scalar-relativistic r2SCAN run on isolated neutral Ni–Rb atom pair, lowest electronic state found, unrestricted calculation finished: N↑ − N↓ at 1.2 Å separation = 1, N↑ − N↓ at 1.3 Å separation = 1, N↑ − N↓ at 1.4 Å separation = 1, N↑ − N↓ at 1.5 Å separation = 1, N↑ − N↓ at 1.6 Å separation = 1, N↑ − N↓ at 1.8 Å separation = 1
DD-r2SCAN run on alpha-quartz SiO2 (space group P3221), interstitial H, net spin 1 μB at charge 0 and 0 μB at charge -1 (remark: one charge is never the lowest (negative U); such values missed their lab check) finished: relaxation energy in charge state 0, from the equilibrium geometry of charge state -1 = 2.90 eV, Huang–Rhys factor for lattice relaxation after the charge-state change -1 → 0, evaluated in charge state 0 = 80, effective mode energy in charge state 0, one-dimensional 0/-1 configuration coordinate = 33 meV, relaxation energy in charge state -1, from the equilibrium geometry of charge state 0 = 2.75 eV, Huang–Rhys factor for lattice relaxation after the charge-state change 0 → -1, evaluated in charge state -1 = 43, effective mode energy in charge state -1, one-dimensional 0/-1 configuration coordinate = 60 meV
r2SCAN+rVV10 run on Pd ad-cluster of 5 atoms on Cu(111), prior to any reaction with the substrate (remark: this method missed its lab check) finished: energy of the heaped or upright form less the flat-lying form = 1.11 eV
LDA on r2SCAN+rVV10 geometries run on a free-standing (112) film of 8 cation layers cut from tetragonal (P42/nmc) Hf0.5Zr0.5O2, indexed on a 3.6 × 3.6 × 5.2 Å cell, Hf and Zr in alternate planes, bare (remark: not checked against measurements) finished: ΔE_bulk of the parent phase relative to the m-phase (P21/c) = 84.7 meV per cation
PBE0-D3(BJ)//ωB97X-D3(BJ) run on product complex in the RhCl₂ + SiCl₄ abstraction channel of the gas-phase RhCl₃ + SiCl₃ reaction, multiplicity = 2 (remark: not checked against measurements; a ground state's spin is unsure) finished: H(298 K) − ΣH(free reactants, 298 K) = -271.3 kJ mol⁻¹
rev-vdW-DF2//r2SCAN+rVV10 run on Ge-terminated Si(001)-(2×1), clean apart from the reaction site, with Ge as the top atomic layer, reaction SiH2CH3* → SiH2* + CH3* (decomposition of an adsorbed fragment; the group's CH3 moves to a surface Ge atom that is two bonds from its site, and its Si atom bonds to a surface Ge atom that is two bonds from its site) at the two atoms of one dimer (Ge-SiH2CH3 and Ge-H), 2.36 nm² simulation cell (remark: r2SCAN+rVV10 missed its lab check on barriers; a state with two lone dangling bonds may have a lower, spin-polarized form; a structure isn't fully relaxed) finished: ΔE‡ = 1.65 eV, backward reaction barrier = 1.18 eV
r²SCAN run on one additional Cl atom incorporated in an amorphous Ta₃₆Si₁₄N₅₀ matrix, in one cell, at the most stable site, with nearby atoms Ta 2.52, Ta 2.54, Ta 2.75, N 2.84, Ta 2.86, N 2.87, N 2.88 Å away (remark: a most stable site has a host atom moved to another place, and a lower one may have been missed; a learned potential made the glass) finished: partial charge on chlorine from Bader analysis = -0.71 e, approximate partial molar volume of chlorine (per atom) = 18.0 Å3, max. displacement u_max of the host atoms (reached by N) = 2.55 Å
RPBE run on Mn substituting for Si at the (110) twin boundary in MnP-type NiSi, one solute atom per 0.68 nm² (remark: not checked against measurements; the fracture surfaces are metastable) finished: Rice-Wang embrittlement energy per solute atom, signed negative for embrittlers and positive for cohesion enhancers, solute at its lowest-energy site on either fracture surface = -0.09 eV
HSE06 on r2SCAN geometries run on a-InGaZnO₄ (cooling rate 270 K/ps), O atom (of a hydroxyl; neighbours Ga at 1.87 Å (which has 4 O), In at 2.14 Å (6 O); H at 1.022 Å; 1.02 Å from the defect) at interstitial H (charge +1; as a hydroxyl; nearest metals Ga at 2.3 Å, Zn at 2.5 Å, Zn at 2.7 Å, In at 2.8 Å and In at 3.5 Å) (remark: such values missed their lab check; a learned potential made the glass; includes a lasting rearrangement of the glass) finished: electric quadrupole coupling constant C_Q of the O-17 nucleus = 6.53 MHz, ηQ = 0.21
r2SCAN ΔSCF on r2SCAN+rVV10 geometries run on adsorbate-free Ru (0001) facet, surface Ru atom (bonded to H and 9 Ru, and to 2 C of the adsorbate; 0.1 Å above the adsorbate-free surface's top heavy atom) beside intact adsorbed acetylacetone (enol), areal coverage of 0.99 per square nanometer (remark: its lab check passed, but had no case like this) finished: Ru 3d5/2 binding energy (referenced to the Fermi level, calibrated to one measured line) = 279.69 eV, ΔBE(Ru 3d5/2) vs. the substrate peak = -0.30 eV, Ru 3d5/2 CLS in the initial-state approximation, relative to the substrate peak = -0.28 eV, Ru 3d5/2 core-level shift from the substrate line (final-state part only) = -0.02 eV
scalar-relativistic LDA run on isolated neutral Xe–Pt atom pair, head-on impact, CM-frame energies, lowest electronic state obtained (remark: not checked against measurements) finished: classical turning point at 300 eV = 1.026 Å, classical turning point at 1000 eV = 0.771 Å, classical turning point at 3000 eV = 0.568 Å
HISS run on O vacancy with 2 added F atoms near the amorphous Al₂O₃/amorphous InGaZnO₄ interface, d_int = 2.0 Å (in a-Al₂O₃, from interface #1) (remark: one site in one model; a lower structure may be missing; not checked against measurements) finished: binding energy of 2 F relative to free atoms (positive = bound), with the Fermi level at the valence band maximum of amorphous InGaZnO₄ = 3.56 eV, total binding energy with respect to 2 isolated F atoms (positive = stable), Fermi level at the middle of the a-InGaZnO₄ band gap = 7.11 eV, binding energy of 2 F relative to free atoms (positive = bound), with the Fermi level at the conduction band minimum of amorphous InGaZnO₄ = 10.67 eV